{"compound": "Cu(111) (clean surface)", "system": "surface Cu atom (bonded to 9 Cu, and to Al of the adsorbate; level with the adsorbate-free surface's top heavy atom; one of 2 alike) beside intact adsorbed AlMe3, coverage 1.14 per nm²", "method": "r2SCAN ΔSCF on r2SCAN+rVV10 geometries", "remark": "its lab check passed, but had no case like this", "core-level Cu 2p3/2 binding energy (from the Fermi level, calibrated to one measured line) [eV]": 932.74, "core-level Cu 2p3/2 binding-energy shift (relative to the substrate's own line) [eV]": -0.07, "initial-state part of the Cu 2p3/2 shift (relative to the substrate's own line) [eV]": -0.10, "final-state (screening) part of the Cu 2p3/2 shift (relative to the substrate's own line) [eV]": 0.03}